Relaxed structures from a DFT study of SiMe3Cl adsorbed on bare ZrN(100)

They can include metastable forms and reference structures, such as a clean host or a free molecule. Learned potentials proposed many of the starting structures, and made any amorphous part.

A slab (C3ClH9N52SiZr52), relaxed in r2SCAN+rVV10 with the first 52 atoms held:
118
Lattice="11.6696 0 0 0 11.6696 0 0 0 28" pbc="T T F"
N 0 0 5
Zr 2.244 0.449 5
N 4.488 0.898 5
Zr 6.732 1.347 5
N 8.977 1.795 5
Zr 11.221 2.244 5
N 1.795 2.693 5
Zr 4.04 3.142 5
N 6.284 3.591 5
Zr 8.528 4.04 5
N 10.772 4.488 5
Zr 1.347 4.937 5
N 3.591 5.386 5
Zr 5.835 5.835 5
N 8.079 6.284 5
Zr 10.323 6.732 5
N 0.898 7.181 5
Zr 3.142 7.63 5
N 5.386 8.079 5
Zr 7.63 8.528 5
N 9.874 8.977 5
Zr 0.449 9.425 5
N 2.693 9.874 5
Zr 4.937 10.323 5
N 7.181 10.772 5
Zr 9.425 11.221 5
Zr 0 0 7.289
N 2.244 0.449 7.289
Zr 4.488 0.898 7.289
N 6.732 1.347 7.289
Zr 8.977 1.795 7.289
N 11.221 2.244 7.289
Zr 1.795 2.693 7.289
N 4.04 3.142 7.289
Zr 6.284 3.591 7.289
N 8.528 4.04 7.289
Zr 10.772 4.488 7.289
N 1.347 4.937 7.289
Zr 3.591 5.386 7.289
N 5.835 5.835 7.289
Zr 8.079 6.284 7.289
N 10.323 6.732 7.289
Zr 0.898 7.181 7.289
N 3.142 7.63 7.289
Zr 5.386 8.079 7.289
N 7.63 8.528 7.289
Zr 9.874 8.977 7.289
N 0.449 9.425 7.289
Zr 2.693 9.874 7.289
N 4.937 10.323 7.289
Zr 7.181 10.772 7.289
N 9.425 11.221 7.289
Zr 2.241 0.447 9.584
N 4.487 0.898 9.611
Zr 6.733 1.344 9.583
N 8.977 1.793 9.601
Zr 11.222 2.24 9.582
N 1.796 2.693 9.611
Zr 4.04 3.142 9.581
N 6.284 3.591 9.611
Zr 8.528 4.042 9.577
N 10.772 4.491 9.614
Zr 1.346 4.937 9.58
N 3.59 5.387 9.61
Zr 5.834 5.837 9.58
N 8.079 6.286 9.612
Zr 10.321 6.741 9.582
N 0.897 7.183 9.613
Zr 3.141 7.631 9.58
N 5.389 8.081 9.614
Zr 7.636 8.533 9.587
N 9.874 8.976 9.601
Zr 0.441 9.427 9.587
N 2.69 9.874 9.615
Zr 4.94 10.324 9.583
N 7.182 10.771 9.606
Zr 9.428 11.211 9.592
N 0.001 11.667 9.605
Zr 11.666 0.003 11.783
Zr 4.489 0.897 11.778
Zr 8.974 1.806 11.761
Zr 1.795 2.693 11.777
Zr 6.284 3.593 11.777
Zr 10.772 4.488 11.777
Zr 3.591 5.387 11.777
Zr 8.077 6.282 11.777
Zr 0.9 7.181 11.777
Zr 5.384 8.079 11.779
Zr 9.876 8.97 11.811
Zr 2.696 9.875 11.779
Zr 7.183 10.776 11.782
N 2.247 0.451 11.92
N 6.733 1.351 11.918
N 11.219 2.247 11.918
N 4.038 3.143 11.914
N 8.527 4.043 11.915
N 1.347 4.937 11.914
N 5.833 5.835 11.915
N 10.326 6.723 11.899
N 3.142 7.63 11.917
N 7.625 8.524 11.906
N 0.455 9.424 11.907
N 4.936 10.324 11.922
N 9.424 11.225 11.911
H 7.9 0.203 14.235
H 10.683 0.74 14.217
H 0.117 11.015 14.449
H 7.349 10.206 14.571
Cl 9.938 8.638 14.651
C 11.015 11.638 14.922
C 7.887 11.07 14.982
Si 9.607 10.55 15.494
H 11.491 0.478 15.764
H 7.31 11.428 15.839
C 9.694 10.269 17.329
H 10.667 9.873 17.622
H 8.925 9.568 17.659
H 9.539 11.213 17.859

A slab (C3ClH9N52SiZr52), relaxed in r2SCAN+rVV10 with the first 52 atoms held:
118
Lattice="11.6696 0 0 0 11.6696 0 0 0 28" pbc="T T F"
N 0 0 5
Zr 2.244 0.449 5
N 4.488 0.898 5
Zr 6.732 1.347 5
N 8.977 1.795 5
Zr 11.221 2.244 5
N 1.795 2.693 5
Zr 4.04 3.142 5
N 6.284 3.591 5
Zr 8.528 4.04 5
N 10.772 4.488 5
Zr 1.347 4.937 5
N 3.591 5.386 5
Zr 5.835 5.835 5
N 8.079 6.284 5
Zr 10.323 6.732 5
N 0.898 7.181 5
Zr 3.142 7.63 5
N 5.386 8.079 5
Zr 7.63 8.528 5
N 9.874 8.977 5
Zr 0.449 9.425 5
N 2.693 9.874 5
Zr 4.937 10.323 5
N 7.181 10.772 5
Zr 9.425 11.221 5
Zr 0 0 7.289
N 2.244 0.449 7.289
Zr 4.488 0.898 7.289
N 6.732 1.347 7.289
Zr 8.977 1.795 7.289
N 11.221 2.244 7.289
Zr 1.795 2.693 7.289
N 4.04 3.142 7.289
Zr 6.284 3.591 7.289
N 8.528 4.04 7.289
Zr 10.772 4.488 7.289
N 1.347 4.937 7.289
Zr 3.591 5.386 7.289
N 5.835 5.835 7.289
Zr 8.079 6.284 7.289
N 10.323 6.732 7.289
Zr 0.898 7.181 7.289
N 3.142 7.63 7.289
Zr 5.386 8.079 7.289
N 7.63 8.528 7.289
Zr 9.874 8.977 7.289
N 0.449 9.425 7.289
Zr 2.693 9.874 7.289
N 4.937 10.323 7.289
Zr 7.181 10.772 7.289
N 9.425 11.221 7.289
Zr 2.244 0.448 9.58
N 4.488 0.898 9.61
Zr 6.734 1.342 9.584
N 8.978 1.792 9.612
Zr 11.221 2.243 9.579
N 1.795 2.692 9.61
Zr 4.04 3.143 9.58
N 6.284 3.589 9.612
Zr 8.528 4.04 9.579
N 10.771 4.492 9.612
Zr 1.346 4.937 9.58
N 3.591 5.387 9.61
Zr 5.835 5.836 9.581
N 8.08 6.286 9.609
Zr 10.321 6.74 9.582
N 0.896 7.182 9.612
Zr 3.141 7.631 9.579
N 5.388 8.08 9.607
Zr 7.637 8.535 9.593
N 9.875 8.976 9.605
Zr 0.44 9.424 9.584
N 2.691 9.874 9.616
Zr 4.943 10.325 9.586
N 7.183 10.773 9.594
Zr 9.422 11.212 9.589
N 11.668 11.668 9.615
Zr 0.001 0.001 11.78
Zr 4.487 0.899 11.776
Zr 8.978 1.802 11.774
Zr 1.795 2.693 11.777
Zr 6.284 3.592 11.778
Zr 10.773 4.487 11.777
Zr 3.591 5.386 11.777
Zr 8.08 6.279 11.772
Zr 0.899 7.181 11.777
Zr 5.381 8.075 11.769
Zr 9.873 8.974 11.816
Zr 2.694 9.874 11.779
Zr 7.18 10.775 11.783
N 2.244 0.45 11.915
N 6.731 1.352 11.913
N 11.222 2.245 11.916
N 4.039 3.142 11.914
N 8.529 4.04 11.918
N 1.347 4.937 11.915
N 5.834 5.834 11.919
N 10.325 6.726 11.901
N 3.14 7.629 11.916
N 7.626 8.523 11.918
N 0.455 9.427 11.907
N 4.933 10.322 11.923
N 9.429 11.229 11.908
H 6.459 10.306 14.181
H 8.03 11.209 14.172
H 7.042 7.419 14.375
Cl 10.046 8.958 14.694
C 7.309 10.653 14.788
C 7.236 7.619 15.435
H 6.904 11.361 15.514
Si 8.161 9.216 15.62
H 7.792 6.777 15.852
H 6.27 7.677 15.944
C 8.563 9.598 17.393
H 9.149 10.514 17.473
H 9.132 8.788 17.853
H 7.642 9.734 17.966

A slab (C3ClH9N52SiZr52), relaxed in r2SCAN+rVV10 with the first 52 atoms held:
118
Lattice="11.6696 0 0 0 11.6696 0 0 0 28" pbc="T T F"
N 0 0 5
Zr 2.244 0.449 5
N 4.488 0.898 5
Zr 6.732 1.347 5
N 8.977 1.795 5
Zr 11.221 2.244 5
N 1.795 2.693 5
Zr 4.04 3.142 5
N 6.284 3.591 5
Zr 8.528 4.04 5
N 10.772 4.488 5
Zr 1.347 4.937 5
N 3.591 5.386 5
Zr 5.835 5.835 5
N 8.079 6.284 5
Zr 10.323 6.732 5
N 0.898 7.181 5
Zr 3.142 7.63 5
N 5.386 8.079 5
Zr 7.63 8.528 5
N 9.874 8.977 5
Zr 0.449 9.425 5
N 2.693 9.874 5
Zr 4.937 10.323 5
N 7.181 10.772 5
Zr 9.425 11.221 5
Zr 0 0 7.289
N 2.244 0.449 7.289
Zr 4.488 0.898 7.289
N 6.732 1.347 7.289
Zr 8.977 1.795 7.289
N 11.221 2.244 7.289
Zr 1.795 2.693 7.289
N 4.04 3.142 7.289
Zr 6.284 3.591 7.289
N 8.528 4.04 7.289
Zr 10.772 4.488 7.289
N 1.347 4.937 7.289
Zr 3.591 5.386 7.289
N 5.835 5.835 7.289
Zr 8.079 6.284 7.289
N 10.323 6.732 7.289
Zr 0.898 7.181 7.289
N 3.142 7.63 7.289
Zr 5.386 8.079 7.289
N 7.63 8.528 7.289
Zr 9.874 8.977 7.289
N 0.449 9.425 7.289
Zr 2.693 9.874 7.289
N 4.937 10.323 7.289
Zr 7.181 10.772 7.289
N 9.425 11.221 7.289
N -0.001 0.002 9.611
Zr 2.244 0.449 9.58
N 4.489 0.899 9.61
Zr 6.732 1.347 9.579
N 8.976 1.798 9.612
Zr 11.219 2.25 9.584
N 1.795 2.693 9.61
Zr 4.039 3.143 9.579
N 6.285 3.591 9.612
Zr 8.532 4.047 9.592
N 10.771 4.487 9.598
Zr 1.34 4.936 9.585
N 3.591 5.386 9.615
Zr 5.841 5.836 9.583
N 8.079 6.284 9.597
Zr 10.319 6.725 9.592
N 0.897 7.181 9.608
Zr 3.143 7.63 9.579
N 5.387 8.079 9.61
Zr 7.632 8.522 9.586
N 9.875 8.975 9.608
Zr 0.449 9.425 9.58
N 2.693 9.874 9.609
Zr 4.938 10.324 9.58
N 7.182 10.77 9.612
Zr 9.425 11.221 9.578
Zr 0 0 11.777
Zr 4.489 0.897 11.776
Zr 8.975 1.791 11.776
Zr 1.796 2.692 11.775
Zr 6.281 3.588 11.776
Zr 10.773 4.487 11.791
Zr 3.592 5.386 11.778
Zr 8.077 6.284 11.791
Zr 0.901 7.187 11.771
Zr 5.384 8.079 11.775
Zr 9.878 8.982 11.771
Zr 2.693 9.875 11.776
Zr 7.182 10.774 11.777
N 2.245 0.449 11.915
N 6.731 1.345 11.915
N 11.223 2.24 11.912
N 4.039 3.141 11.915
N 8.524 4.033 11.919
N 1.352 4.939 11.914
N 5.83 5.834 11.913
N 10.327 6.739 11.92
N 3.144 7.632 11.916
N 7.63 8.534 11.913
N 0.451 9.427 11.919
N 4.937 10.324 11.915
N 9.425 11.222 11.916
H 11.569 5.019 14.104
H 8.256 7.221 14.104
H 10.101 3.966 14.264
H 7.851 5.461 14.265
H 11.118 7.932 14.621
C 10.795 4.638 14.788
C 8.204 6.36 14.789
H 11.321 4.031 15.528
H 7.442 6.611 15.529
Si 9.867 6.052 15.586
C 10.895 7.598 15.642
H 0.173 7.429 16.158
H 10.371 8.407 16.156
Cl 9.48 5.47 17.546

A slab (C3ClH9N52SiZr52), relaxed in r2SCAN+rVV10 with the first 52 atoms held:
118
Lattice="11.6696 0 0 0 11.6696 0 0 0 28" pbc="T T F"
N 0 0 5
Zr 2.244 0.449 5
N 4.488 0.898 5
Zr 6.732 1.347 5
N 8.977 1.795 5
Zr 11.221 2.244 5
N 1.795 2.693 5
Zr 4.04 3.142 5
N 6.284 3.591 5
Zr 8.528 4.04 5
N 10.772 4.488 5
Zr 1.347 4.937 5
N 3.591 5.386 5
Zr 5.835 5.835 5
N 8.079 6.284 5
Zr 10.323 6.732 5
N 0.898 7.181 5
Zr 3.142 7.63 5
N 5.386 8.079 5
Zr 7.63 8.528 5
N 9.874 8.977 5
Zr 0.449 9.425 5
N 2.693 9.874 5
Zr 4.937 10.323 5
N 7.181 10.772 5
Zr 9.425 11.221 5
Zr 0 0 7.289
N 2.244 0.449 7.289
Zr 4.488 0.898 7.289
N 6.732 1.347 7.289
Zr 8.977 1.795 7.289
N 11.221 2.244 7.289
Zr 1.795 2.693 7.289
N 4.04 3.142 7.289
Zr 6.284 3.591 7.289
N 8.528 4.04 7.289
Zr 10.772 4.488 7.289
N 1.347 4.937 7.289
Zr 3.591 5.386 7.289
N 5.835 5.835 7.289
Zr 8.079 6.284 7.289
N 10.323 6.732 7.289
Zr 0.898 7.181 7.289
N 3.142 7.63 7.289
Zr 5.386 8.079 7.289
N 7.63 8.528 7.289
Zr 9.874 8.977 7.289
N 0.449 9.425 7.289
Zr 2.693 9.874 7.289
N 4.937 10.323 7.289
Zr 7.181 10.772 7.289
N 9.425 11.221 7.289
N 0.003 0.002 9.632
Zr 2.229 0.431 9.581
N 4.479 0.895 9.607
Zr 6.734 1.353 9.574
N 8.981 1.79 9.613
Zr 11.221 2.22 9.559
N 1.793 2.691 9.616
Zr 4.048 3.137 9.574
N 6.283 3.59 9.602
Zr 8.518 4.04 9.573
N 10.772 4.48 9.603
Zr 1.349 4.947 9.576
N 3.591 5.387 9.599
Zr 5.835 5.827 9.572
N 8.084 6.286 9.604
Zr 10.33 6.75 9.583
N 0.895 7.178 9.578
Zr 3.127 7.636 9.587
N 5.387 8.079 9.605
Zr 7.645 8.529 9.587
N 9.873 8.983 9.606
N 2.695 9.873 9.606
Zr 4.921 10.325 9.588
N 7.184 10.772 9.607
Zr 9.448 11.217 9.582
Zr 0.449 9.43 9.66
Zr 4.492 0.91 11.768
Zr 8.964 1.794 11.775
N 11.209 2.281 11.812
Zr 1.801 2.705 11.777
Zr 6.285 3.59 11.772
Zr 10.762 4.475 11.756
Zr 3.607 5.382 11.76
Zr 8.081 6.274 11.767
Zr 0.915 7.081 11.778
Zr 5.4 8.072 11.769
Zr 9.793 8.972 11.797
Zr 2.771 9.891 11.799
Zr 7.163 10.779 11.769
Zr 11.652 0.115 11.916
N 2.256 0.463 11.871
N 6.731 1.355 11.915
N 4.049 3.141 11.91
N 8.522 4.039 11.909
N 1.351 4.917 11.902
N 5.839 5.826 11.912
N 10.311 6.721 11.899
N 3.159 7.62 11.902
N 7.623 8.526 11.924
N 4.942 10.328 11.925
N 9.409 11.232 11.876
N 0.453 9.401 12.191
Si 0.515 9.08 13.92
H 0.054 6.536 14.239
H 1.822 6.825 14.18
H 2.24 10.9 14.303
Cl 11.588 0.639 14.443
C 0.85 7.259 14.445
H 9.94 10.18 14.351
H 9.871 8.382 14.49
H 2.916 9.24 14.529
C 10.472 9.285 14.681
C 2.041 9.891 14.675
H 0.878 7.362 15.535
H 10.547 9.364 15.769
H 1.919 9.999 15.756

A slab (C3ClH9N52SiZr52), relaxed in r2SCAN+rVV10 with the first 52 atoms held:
118
Lattice="11.6696 0 0 0 11.6696 0 0 0 28" pbc="T T F"
N 0 0 5
Zr 2.244 0.449 5
N 4.488 0.898 5
Zr 6.732 1.347 5
N 8.977 1.795 5
Zr 11.221 2.244 5
N 1.795 2.693 5
Zr 4.04 3.142 5
N 6.284 3.591 5
Zr 8.528 4.04 5
N 10.772 4.488 5
Zr 1.347 4.937 5
N 3.591 5.386 5
Zr 5.835 5.835 5
N 8.079 6.284 5
Zr 10.323 6.732 5
N 0.898 7.181 5
Zr 3.142 7.63 5
N 5.386 8.079 5
Zr 7.63 8.528 5
N 9.874 8.977 5
Zr 0.449 9.425 5
N 2.693 9.874 5
Zr 4.937 10.323 5
N 7.181 10.772 5
Zr 9.425 11.221 5
Zr 0 0 7.289
N 2.244 0.449 7.289
Zr 4.488 0.898 7.289
N 6.732 1.347 7.289
Zr 8.977 1.795 7.289
N 11.221 2.244 7.289
Zr 1.795 2.693 7.289
N 4.04 3.142 7.289
Zr 6.284 3.591 7.289
N 8.528 4.04 7.289
Zr 10.772 4.488 7.289
N 1.347 4.937 7.289
Zr 3.591 5.386 7.289
N 5.835 5.835 7.289
Zr 8.079 6.284 7.289
N 10.323 6.732 7.289
Zr 0.898 7.181 7.289
N 3.142 7.63 7.289
Zr 5.386 8.079 7.289
N 7.63 8.528 7.289
Zr 9.874 8.977 7.289
N 0.449 9.425 7.289
Zr 2.693 9.874 7.289
N 4.937 10.323 7.289
Zr 7.181 10.772 7.289
N 9.425 11.221 7.289
N 11.657 -0.001 9.616
Zr 2.244 0.45 9.584
N 4.492 0.895 9.619
Zr 6.736 1.33 9.573
N 8.973 1.797 9.625
Zr 11.218 2.247 9.589
N 1.794 2.693 9.61
Zr 4.039 3.143 9.584
N 6.287 3.584 9.624
Zr 8.525 4.058 9.584
N 10.766 4.492 9.63
Zr 1.34 4.933 9.585
N 3.596 5.388 9.608
Zr 5.854 5.841 9.58
N 8.082 6.292 9.616
Zr 10.297 6.727 9.576
N 0.888 7.18 9.61
Zr 3.148 7.631 9.579
N 5.394 8.082 9.627
Zr 7.634 8.528 9.587
N 9.869 8.973 9.643
Zr 0.44 9.425 9.584
N 2.7 9.874 9.613
Zr 4.957 10.327 9.574
Zr 9.408 11.207 9.582
N 7.183 10.767 9.656
Zr 0.002 0 11.777
Zr 4.487 0.896 11.783
Zr 8.976 1.792 11.783
Zr 1.794 2.693 11.779
Zr 6.278 3.594 11.783
Zr 10.77 4.492 11.821
Zr 3.592 5.387 11.772
N 10.352 6.735 11.805
Zr 0.913 7.182 11.764
Zr 5.381 8.08 11.792
N 7.625 8.535 11.845
Zr 9.88 8.968 11.836
Zr 2.686 9.872 11.771
N 2.247 0.447 11.917
N 6.728 1.357 11.852
N 11.218 2.241 11.917
N 4.038 3.141 11.915
N 8.524 4.026 11.883
N 1.346 4.939 11.908
N 5.829 5.835 11.908
Zr 8.056 6.272 11.933
N 3.146 7.632 11.914
N 0.45 9.422 11.906
N 4.925 10.321 11.851
N 9.428 11.217 11.877
Zr 7.179 10.774 11.985
H 10.751 8.269 14.111
H 11.235 5.425 14.157
H 9.159 9.034 14.499
Cl 7.057 10.839 14.473
H 10.007 4.197 14.608
Si 8.963 6.509 14.58
C 9.847 8.21 14.741
C 10.371 5.213 14.812
H 10.791 5.191 15.824
H 10.204 8.422 15.755
H 7.414 5.412 16.223
C 7.927 6.375 16.162
H 7.162 7.156 16.181
H 8.54 6.487 17.062

A slab (C3ClH9N52SiZr52), relaxed in r2SCAN+rVV10 with the first 52 atoms held:
118
Lattice="11.6696 0 0 0 11.6696 0 0 0 28" pbc="T T F"
N 0 0 5
Zr 2.244 0.449 5
N 4.488 0.898 5
Zr 6.732 1.347 5
N 8.977 1.795 5
Zr 11.221 2.244 5
N 1.795 2.693 5
Zr 4.04 3.142 5
N 6.284 3.591 5
Zr 8.528 4.04 5
N 10.772 4.488 5
Zr 1.347 4.937 5
N 3.591 5.386 5
Zr 5.835 5.835 5
N 8.079 6.284 5
Zr 10.323 6.732 5
N 0.898 7.181 5
Zr 3.142 7.63 5
N 5.386 8.079 5
Zr 7.63 8.528 5
N 9.874 8.977 5
Zr 0.449 9.425 5
N 2.693 9.874 5
Zr 4.937 10.323 5
N 7.181 10.772 5
Zr 9.425 11.221 5
Zr 0 0 7.289
N 2.244 0.449 7.289
Zr 4.488 0.898 7.289
N 6.732 1.347 7.289
Zr 8.977 1.795 7.289
N 11.221 2.244 7.289
Zr 1.795 2.693 7.289
N 4.04 3.142 7.289
Zr 6.284 3.591 7.289
N 8.528 4.04 7.289
Zr 10.772 4.488 7.289
N 1.347 4.937 7.289
Zr 3.591 5.386 7.289
N 5.835 5.835 7.289
Zr 8.079 6.284 7.289
N 10.323 6.732 7.289
Zr 0.898 7.181 7.289
N 3.142 7.63 7.289
Zr 5.386 8.079 7.289
N 7.63 8.528 7.289
Zr 9.874 8.977 7.289
N 0.449 9.425 7.289
Zr 2.693 9.874 7.289
N 4.937 10.323 7.289
Zr 7.181 10.772 7.289
N 9.425 11.221 7.289
N 0.003 0.002 9.59
Zr 2.246 0.439 9.581
N 4.489 0.89 9.607
Zr 6.732 1.353 9.574
N 8.976 1.792 9.603
Zr 11.217 2.236 9.579
N 1.796 2.697 9.603
Zr 4.049 3.145 9.573
N 6.283 3.602 9.609
Zr 8.518 4.042 9.575
N 10.77 4.487 9.601
Zr 1.347 4.952 9.582
N 3.593 5.391 9.609
Zr 5.832 5.848 9.57
N 8.079 6.289 9.615
Zr 10.326 6.746 9.592
N 0.908 7.175 9.585
Zr 3.151 7.637 9.581
N 5.387 8.08 9.644
Zr 7.622 8.523 9.581
N 9.855 8.976 9.587
Zr 0.448 9.418 9.649
N 2.702 9.869 9.598
Zr 4.933 10.308 9.576
N 7.176 10.77 9.611
Zr 9.431 11.213 9.585
Zr 11.66 0.077 11.76
Zr 4.484 0.917 11.765
Zr 8.966 1.792 11.767
Zr 1.803 2.703 11.767
Zr 6.285 3.587 11.772
Zr 10.762 4.476 11.766
Zr 3.604 5.388 11.771
Zr 8.083 6.276 11.778
Zr 0.903 7.093 11.78
Zr 9.805 8.971 11.775
Zr 2.769 9.896 11.773
Zr 7.167 10.78 11.775
N 2.25 0.462 11.905
N 6.729 1.353 11.913
N 11.22 2.247 11.916
N 4.048 3.148 11.913
N 8.52 4.036 11.911
N 1.352 4.926 11.909
N 5.839 5.823 11.866
N 10.313 6.72 11.921
N 3.145 7.625 11.85
N 7.628 8.53 11.881
N 4.939 10.339 11.868
N 9.416 11.23 11.907
Zr 5.395 8.071 11.966
N 0.456 9.424 12.197
Si 0.45 9.203 13.933
H 0.441 6.61 14.157
H 9.611 8.777 14.317
H 2.078 7.315 14.39
C 1.004 7.484 14.52
Cl 5.271 8.097 14.489
H 2.704 10.177 14.519
H 10.028 10.484 14.552
H 1.453 11.425 14.609
C 10.399 9.463 14.672
C 1.653 10.365 14.791
H 0.817 7.481 15.599
H 10.461 9.255 15.745
H 1.608 10.19 15.871

A slab (C3ClH9N52SiZr52), relaxed in rev-vdW-DF2 with the first 52 atoms held:
118
Lattice="11.6754 0 0 0 11.6754 0 0 0 28.014" pbc="T T F"
N 0 0 5.003
Zr 2.245 0.449 5.003
N 4.49 0.898 5.003
Zr 6.735 1.348 5.003
N 8.982 1.796 5.003
Zr 11.227 2.245 5.003
N 1.796 2.694 5.003
Zr 4.042 3.144 5.003
N 6.287 3.593 5.003
Zr 8.532 4.042 5.003
N 10.777 4.49 5.003
Zr 1.348 4.939 5.003
N 3.593 5.389 5.003
Zr 5.838 5.838 5.003
N 8.083 6.287 5.003
Zr 10.328 6.735 5.003
N 0.898 7.185 5.003
Zr 3.144 7.634 5.003
N 5.389 8.083 5.003
Zr 7.634 8.532 5.003
N 9.879 8.982 5.003
Zr 0.449 9.43 5.003
N 2.694 9.879 5.003
Zr 4.939 10.328 5.003
N 7.185 10.777 5.003
Zr 9.43 11.227 5.003
Zr 0 0 7.293
N 2.245 0.449 7.293
Zr 4.49 0.898 7.293
N 6.735 1.348 7.293
Zr 8.982 1.796 7.293
N 11.227 2.245 7.293
Zr 1.796 2.694 7.293
N 4.042 3.144 7.293
Zr 6.287 3.593 7.293
N 8.532 4.042 7.293
Zr 10.777 4.49 7.293
N 1.348 4.939 7.293
Zr 3.593 5.389 7.293
N 5.838 5.838 7.293
Zr 8.083 6.287 7.293
N 10.328 6.735 7.293
Zr 0.898 7.185 7.293
N 3.144 7.634 7.293
Zr 5.389 8.083 7.293
N 7.634 8.532 7.293
Zr 9.879 8.982 7.293
N 0.449 9.43 7.293
Zr 2.694 9.879 7.293
N 4.939 10.328 7.293
Zr 7.185 10.777 7.293
N 9.43 11.227 7.293
N 11.674 0 9.621
Zr 2.251 0.45 9.587
N 4.492 0.899 9.6
Zr 6.733 1.339 9.591
N 8.979 1.795 9.62
Zr 11.227 2.244 9.582
N 1.796 2.695 9.616
Zr 4.043 3.14 9.585
N 6.288 3.59 9.617
Zr 8.532 4.04 9.582
N 10.777 4.49 9.615
Zr 1.347 4.94 9.582
N 3.593 5.387 9.618
Zr 5.838 5.838 9.581
N 8.082 6.29 9.618
Zr 10.328 6.735 9.582
N 0.898 7.185 9.615
Zr 3.144 7.635 9.583
N 5.389 8.085 9.614
Zr 7.632 8.54 9.585
N 9.878 8.982 9.617
Zr 0.448 9.431 9.581
N 2.696 9.88 9.613
Zr 4.947 10.334 9.594
N 7.185 10.777 9.609
Zr 9.422 11.225 9.586
Zr 0 0 11.786
Zr 4.49 0.901 11.786
Zr 8.982 1.797 11.785
Zr 1.795 2.696 11.782
Zr 6.289 3.599 11.781
Zr 10.777 4.49 11.783
Zr 3.593 5.389 11.785
Zr 8.084 6.286 11.783
Zr 0.898 7.185 11.783
Zr 5.39 8.079 11.778
Zr 9.881 8.98 11.783
Zr 2.69 9.876 11.776
Zr 7.184 10.775 11.82
N 2.243 0.448 11.923
N 6.739 1.354 11.91
N 11.226 2.246 11.916
N 4.04 3.148 11.915
N 8.534 4.043 11.917
N 1.347 4.94 11.915
N 5.838 5.838 11.918
N 10.329 6.735 11.916
N 3.142 7.633 11.919
N 7.636 8.526 11.904
N 0.448 9.428 11.916
N 4.936 10.324 11.92
N 9.436 11.228 11.909
H 3.786 0.418 14.212
H 5.346 1.363 14.223
H 4.366 9.204 14.447
Cl 7.386 10.765 14.7
C 4.627 0.782 14.834
C 4.58 9.415 15.509
H 4.197 1.48 15.568
Si 5.505 11.025 15.669
H 5.154 8.572 15.924
H 3.616 9.472 16.041
C 5.947 11.426 17.438
H 6.535 0.677 17.498
H 6.532 10.616 17.896
H 5.03 11.564 18.033

A slab (C3ClH9N52SiZr52), relaxed in vdW-DF2 with the first 52 atoms held:
118
Lattice="11.9497 0 0 0 11.9497 0 0 0 28.672" pbc="T T F"
N 0 0 5.12
Zr 2.298 0.46 5.12
N 4.596 0.92 5.12
Zr 6.894 1.379 5.12
N 9.192 1.838 5.12
Zr 11.49 2.298 5.12
N 1.838 2.758 5.12
Zr 4.137 3.217 5.12
N 6.435 3.677 5.12
Zr 8.733 4.137 5.12
N 11.03 4.596 5.12
Zr 1.379 5.056 5.12
N 3.677 5.515 5.12
Zr 5.975 5.975 5.12
N 8.273 6.435 5.12
Zr 10.571 6.894 5.12
N 0.92 7.353 5.12
Zr 3.217 7.813 5.12
N 5.515 8.273 5.12
Zr 7.813 8.733 5.12
N 10.111 9.192 5.12
Zr 0.46 9.651 5.12
N 2.758 10.111 5.12
Zr 5.056 10.571 5.12
N 7.353 11.03 5.12
Zr 9.651 11.49 5.12
Zr 0 0 7.464
N 2.298 0.46 7.464
Zr 4.596 0.92 7.464
N 6.894 1.379 7.464
Zr 9.192 1.838 7.464
N 11.49 2.298 7.464
Zr 1.838 2.758 7.464
N 4.137 3.217 7.464
Zr 6.435 3.677 7.464
N 8.733 4.137 7.464
Zr 11.03 4.596 7.464
N 1.379 5.056 7.464
Zr 3.677 5.515 7.464
N 5.975 5.975 7.464
Zr 8.273 6.435 7.464
N 10.571 6.894 7.464
Zr 0.92 7.353 7.464
N 3.217 7.813 7.464
Zr 5.515 8.273 7.464
N 7.813 8.733 7.464
Zr 10.111 9.192 7.464
N 0.46 9.651 7.464
Zr 2.758 10.111 7.464
N 5.056 10.571 7.464
Zr 7.353 11.03 7.464
N 9.651 11.49 7.464
Zr 2.3 0.46 9.814
N 4.597 0.921 9.844
Zr 6.894 1.371 9.819
Zr 11.491 2.297 9.812
Zr 4.137 3.217 9.815
Zr 8.732 4.136 9.812
Zr 1.379 5.056 9.813
Zr 5.975 5.975 9.811
Zr 10.57 6.893 9.813
Zr 3.217 7.813 9.813
Zr 7.811 8.74 9.817
Zr 0.458 9.652 9.811
Zr 5.064 10.574 9.826
N 7.355 11.03 9.848
Zr 9.642 11.488 9.818
N 11.947 -0.001 9.867
N 9.192 1.838 9.862
N 1.838 2.758 9.859
N 6.436 3.674 9.864
N 11.03 4.595 9.86
N 3.677 5.515 9.862
N 8.272 6.437 9.864
N 0.919 7.354 9.86
N 5.516 8.273 9.857
N 10.111 9.192 9.861
N 2.76 10.111 9.858
Zr 0.001 0 12.082
Zr 4.595 0.922 12.065
Zr 9.193 1.841 12.077
Zr 1.837 2.758 12.076
Zr 6.436 3.682 12.078
Zr 11.03 4.597 12.078
Zr 3.677 5.515 12.081
Zr 8.274 6.433 12.079
Zr 0.92 7.353 12.079
Zr 5.515 8.267 12.071
Zr 10.115 9.19 12.075
Zr 2.753 10.108 12.071
Zr 7.353 11.03 12.108
N 2.296 0.46 12.188
N 6.894 1.384 12.178
N 11.49 2.299 12.182
N 4.136 3.219 12.185
N 8.734 4.138 12.184
N 1.378 5.055 12.182
N 5.975 5.975 12.185
N 10.572 6.893 12.183
N 3.216 7.812 12.186
N 7.815 8.728 12.174
N 0.459 9.65 12.183
N 5.052 10.568 12.194
N 9.658 11.492 12.175
H 4.191 0.227 14.692
H 4.71 9.27 15.067
Cl 7.64 11.073 15.093
H 5.345 1.456 15.289
C 4.751 0.581 15.566
C 5.006 9.461 16.103
H 4.009 0.897 16.307
Si 5.825 11.145 16.259
H 5.674 8.658 16.425
H 4.101 9.42 16.718
C 6.399 11.513 18.011
H 6.911 0.526 18.064
H 7.083 10.742 18.373
H 5.539 11.548 18.687
